When the (110) surface of TaPt (Pmma) (8.7 Å film) is calculated with DFT (PBEsol), the calculated E_gap is 0.0 eV. When bulk TaPt (phase not stated) is measured, the band gap is 0 eV (a metal, no gap). When rhombohedral SnAu3Rb (#160) is calculated with HSE06 hybrid DFT, the calculated E_gap is 0.2 eV. When N substituting for O in SrCu7O12 (Im-3) (1 in 24) is calculated with HSE06 hybrid DFT (remark: doubtful: the cells may differ in a second way, such as a distortion that only some of them made, so their differences needn't come from the stated change), the density of states within about 0.4 eV of the Fermi energy is 0.133 states/eV per atom. We ran SevenNet-0 (machine-learned potential) on Cd at the Nb position in trigonal NbS (#156) (1 in 18) and found that its substitutional energy is 2.4 eV. We ran r2SCAN meta-GGA on a (100) surface slab of CuPt2Hf (about 8 Å thick ({110} on the underlying tetragonal axes)) and found that its E_vac − EF is 4.7 eV. When a sheet of YInI6 (C2) (2 layers) is calculated with DFT-LDA, the ionization potential (IP) is 6.6 eV. We ran PET-OMAD-S (machine-learned potential) on Ag at the Rh position (11-fold site) in hexagonal Rh6ScP4 (#174) (1 in 18) (remark: doubtful) and found that its substitutional energy is 2.0 eV. We ran r2SCAN meta-GGA on the (001) monoclinic CsC2N5 surface (#15) (9.0 Å film) and found that its EA is 2.0 eV. When Mo substituting for Al in NiAs-type AlP (P63/mmc) (1 in 24) is calculated with HSE06 hybrid DFT, the density of states within about 0.4 eV of the Fermi energy is 0.103 states/eV per atom, the spin polarization near EF is 14.90 %, the total spin magnetic moment of the cell is 2.605 Bohr magnetons and the largest local magnetic moment (spin contribution) is 1.867 Bohr magnetons. We ran vdW-DF2 on Pb at the Sn position (4-fold site) in orthorhombic Sn2Mg2Sr (#67) (1 in 12) and found that its density of states within about 0.4 eV of the Fermi energy is 0.211 states/eV per atom. When a neutral interstitial C atom in tetragonal GaSrSi (#109) (30-atom cell, from the pure elements) is calculated with HSE06 hybrid DFT (remark: doubtful: it includes the strain energy of another functional's geometry), the defect formation enthalpy ΔHf is 2.0 eV. We ran r2SCAN meta-GGA on tetragonal RhIr3 (#139) and found that its calculated E_gap is 0.0 eV. When Au at the Si position in wurtzite-derived ZnSiN2 (1 in 8) is calculated with HSE06 hybrid DFT, the substitutional energy is 10.4 eV. We ran r2SCAN+D3(BJ)-ATM on Mg at the Zn position in tetragonal Zn2Au3Ti (#123) (1 in 8) and found that its density of states within about 0.4 eV of the Fermi energy is 0.420 states/eV per atom, its spin polarization near EF is 14.34 % and its largest local magnetic moment (spin contribution) is 0.856 Bohr magnetons. When Ru at the Ta position in C15 Co2Ta (1 in 8) is calculated with r2SCAN meta-GGA, the lattice constant a is 6.726 angstrom, the ⟨d⟩ from the doped site to its 16 NNs is 2.778 angstrom and the volume change per atom is -1.271 %. When a neutral W vacancy defect (site 1 of 3) in trigonal WVN2 (#156) (48-atom cell) is calculated with r2SCAN meta-GGA, the mean radial shift ⟨Δr⟩ of the defect's first neighbours (negative if inward) is 0.054 angstrom and the largest displacement magnitude among host-lattice atoms is 0.125 angstrom. When Sb at the S position (site 1 of 2) in a sheet of ZrS2Br2 (25% Sb) is calculated with BEEF-vdW (remark: doubtful), the EA is 5.5 eV. When trigonal VHf2CN2 (#156) is calculated with HSE06 hybrid DFT, the density of states within about 0.2 eV of the Fermi energy is 0.287 states/eV per atom. When monoclinic Sr3BaS2H4 (#8) is calculated with r2SCAN-L, the formation energy referenced to the P-3m1 phases of Ba2SH2 and Sr2SH2 is 10.37 meV per atom. When monoclinic Cu4MgCaSi2Se6Te2 (#8) is calculated with r2SCAN meta-GGA, the reciprocal of the direction-averaged inverse hole effective mass is 0.614 m_e and the formation energy referenced to the Cm phases of MgCu2SiSe3Te and CaCu2SiSe3Te is 13.17 meV per atom. We ran DFT (PBEsol) on monoclinic IrK2O4 (#12) and found that its formation enthalpy is -1.2 eV atom⁻¹. When the (010) surface of CdS (Pmmn) (6.4 Å film) is calculated with DFT-LDA, the ionization potential (IP) is 6.1 eV. Measurements on CdS (phase not stated) find an ionisation energy of 7.26 eV (photothreshold). We ran HSE06 hybrid DFT on Re at the Lu position in monoclinic fergusonite NbLuO4 (1 in 4) and found that its calculated widest band gap in the vicinity of the Fermi level is 2.296 eV, its calculated gap between the highest occupied and lowest unoccupied levels is 1.209 eV and its total spin magnetic moment of the cell is 2 Bohr magnetons. When a (101) surface slab of MoW2 (about 12 Å thick ({310} on the underlying cubic axes), with Ta for the outermost W) is calculated with r2SCAN meta-GGA, the density of states within about 0.2 eV of the Fermi energy is 0.551 states/eV per atom. We ran MACE-MPA-0 (machine-learned potential) on the (11-20) surface of FeCoPtNi (R3m) (6.5 Å film) and found that its surface energy is 2.1 J/m2. We ran DFT (PBEsol) on a neutral Ca vacancy in SrCa2Au (P4/mmm) (32-atom cell) and found that its density of states within about 0.4 eV of the Fermi energy is 0.893 states/eV per atom. We ran DFT (PBEsol) on Ge at the B position in trigonal AlBN2 (#156) (1 in 9) and found that its total spin magnetic moment of the cell is 0.999 Bohr magnetons and its largest local magnetic moment (spin contribution) is 0.191 Bohr magnetons. When CrMn2Ni (P4/mmm) is calculated with PET-OMat-S (machine-learned potential), the arithmetic mean of the Voigt and Reuss shear moduli is 45.17 GPa, the modulus of elasticity (Hill average) is 111.5 GPa, the elastic stiffness constant C11 is 116.3 GPa, the elastic stiffness constant C12 is 98.80 GPa, the elastic stiffness constant C13 is 35.03 GPa and the elastic stiffness constant C33 is 90.20 GPa. We ran r2SCAN+SOC on the (11-20) hexagonal GaPtCa surface (#187) (6.4 Å film) and found that its E_vac − EF is 3.6 eV. When the (110) orthorhombic MoW2Nb2 surface (#42) (5.2 Å film) is calculated with AM05, the density of states within about 0.2 eV of the Fermi energy is 1.138 states/eV per atom. We ran r2SCAN meta-GGA on the (10-11) hexagonal In3CuAg3 surface (#194) (7.6 Å film) and found that its E_vac − EF is 4.1 eV. We ran PET-OMat-S (machine-learned potential) on triclinic Co3MoSi2Ge2 (#1) and found that its polycrystalline transverse sound velocity is 3.104 km s⁻¹ and its Debye temperature from elastic constants is 440.9 K.